{"compound": "RbLi2Au4", "space_group": "P4/mmm", "method": "r²SCAN", "energy of formation [eV/atom]": -0.40}
{"compound": "La2Ru2Tm", "space_group": "I4/mmm, no. 139", "method": "r²SCAN", "energy of formation [eV/atom]": -0.26}
{"compound": "B2BaBiNaO6", "space_group": "R-3, no. 148", "method": "r2SCAN+rVV10", "energy of formation [eV/atom]": -2.40}
{"compound": "Nb3Pb2N", "space_group": "I4/mmm", "method": "r²SCAN", "energy of formation [eV/atom]": -0.32}
{"compound": "Mg7Cd8Zn16SnTe32", "space_group": "P-42m", "method": "HSEsol", "energy of formation [eV/atom]": -0.62}
{"compound": "C5Li", "space_group": "Cmmm, no. 65", "method": "r²SCAN", "energy of formation [eV/atom]": -0.02}
{"compound": "Pt3Ag", "space_group": "R-3m", "method": "r²SCAN", "energy of formation [eV/atom]": -0.03}
{"compound": "ordered Ge0.125Si0.875", "space_group": "P63mc, no. 186", "method": "HSE06", "energy of formation [eV/atom]": 0.02}
{"compound": "KMo10S26Ti3", "space_group": "Pm, no. 6", "method": "r²SCAN", "energy of formation [eV/atom]": -1.07}
{"compound": "gadolinium pyrogermanate", "space_group": "P41212, no. 92", "method": "HSE06", "energy of formation [eV/atom]": -2.66}
{"compound": "Mn2PbPd3", "space_group": "P4/nmm, no. 129", "method": "r²SCAN", "energy of formation [eV/atom]": -0.39}
{"compound": "LuNb3O6", "space_group": "Cm, no. 8", "method": "r²SCAN", "energy of formation [eV/atom]": -2.75}
{"compound": "Ag2CdS4Sn", "space_group": "Pm, no. 6", "method": "r2SCAN+rVV10", "energy of formation [eV/atom]": -0.37, "expt.": "Ag2CdS4Sn (phase not stated): formation enthalpy -383.3 kJ/mol (298 K)"}
{"compound": "RbScF4", "space_group": "Pmmn", "method": "r²SCAN", "energy of formation [eV/atom]": -3.89}
{"compound": "PaSb2Y", "space_group": "P4/nmm, no. 129", "method": "r²SCAN", "energy of formation [eV/atom]": -1.00}
{"compound": "ZnMoN2", "space_group": "R3m", "method": "r²SCAN", "energy of formation [eV/atom]": -0.42}
{"compound": "LaAsS", "space_group": "Pnma", "method": "r2SCAN+rVV10", "energy of formation [eV/atom]": -1.93}
{"compound": "F12HgLi2Sn2", "space_group": "R-3, no. 148", "method": "r2SCAN+rVV10", "energy of formation [eV/atom]": -2.70}
{"compound": "La2SmO4I", "space_group": "P4/mmm", "method": "r²SCAN", "energy of formation [eV/atom]": -3.44}
{"compound": "CuMg32O40V7", "space_group": "P4/m, no. 83", "method": "r2SCAN+U", "energy of formation [eV/atom]": -2.82}
{"compound": "AsNO", "space_group": "Pmn21, no. 31", "method": "r2SCAN+rVV10", "energy of formation [eV/atom]": -0.24}
{"compound": "Cs4Mo3O32S8V", "space_group": "P-3, no. 147", "method": "r2SCAN+U", "energy of formation [eV/atom]": -1.90}
{"compound": "HO5TiV", "space_group": "P-1, no. 2", "method": "r2SCAN+U+rVV10", "energy of formation [eV/atom]": -2.40}
{"compound": "Li2LaGeN3", "space_group": "C2/m", "method": "HSE06", "energy of formation [eV/atom]": -0.66}